DFT-HSE06 gives GeSnC (Fdd2) (remark: doubtful: the cells may differ in a second way, such as a distortion that only some of them made, so their differences needn't come from the stated change) an electronic density of states near the Fermi level (within about 0.4 eV) of 0.285 states/eV per atom.
DFT (LDA) predicts that CoIn6 (P4/mmm) (+2% uniaxial strain along [100]) has a calculated band gap of 0.0 eV.
WC predicts that Ca4AsS2Cl (I4/mmm) has a lowest q = 0 optical phonon frequency ν_opt (minus sign if imaginary) of 100.5 cm^-1.
DFT-r2SCAN predicts that In2Ga2N3As (P3m1) (+1.6% uniaxial strain along [0001]) has an electronic density of states near the Fermi level (within about 0.2 eV) of 0.083 states/eV per atom, a ΔE vs. the undeformed cell of 2.471 meV/atom and a uniaxial normal stress (compression negative) of 2.940 GPa.
DFT-PBEsol predicts that the yttrium copper selenide Y3CuSe6 (P-1) has a K_0 of 52 GPa.
DFT-r2SCAN gives the Ti-W-Al compound TiW2Al6 (C222) (at a pressure of 3 GPa) a volume of 15 Å³ per atom.
MACE-MPA-0 (machine-learned potential) gives the Ru-Rh-Ni compound Ru2Rh4Ni5 (P-1) a volume of 13 Å³ per atom.
DFT-r2SCAN gives ScAg3As2O8 (C2/m) a volume of 13 Å³ per atom.
DFT (LDA) predicts that IrCo2NiAl4 (R-3m) has an electronic density of states near the Fermi level (within about 0.2 eV) of 0.619 states/eV per atom, a spin polarization ratio near the Fermi energy of 2.01 % and a maximum local spin moment of 0.301 μ_B.
PET-OMAD-S (machine-learned potential) predicts that Y4IrTe3 (Cmmm) (P2/m order) (remark: doubtful: a label or description may not fit the structure that was computed) has a total-energy difference E − E(ordered Cmmm) of 0.000 meV/atom.
optPBE-vdW predicts that Ti2ZrSe5Te (P3m1) (biaxial ε_∥ = +1.5%, (0001) plane) has a ΔE vs. the undeformed cell of 3.247 meV/atom and a mean in-plane stress σ_∥ (positive = tensile) of 1.534 GPa.
EAM (force field) gives the Co-Pt-Pd compound CoPtPd2 (Pmmm) (remark: without LO-TO splitting) a highest-frequency Γ mode without LO–TO splitting of 238 cm^-1.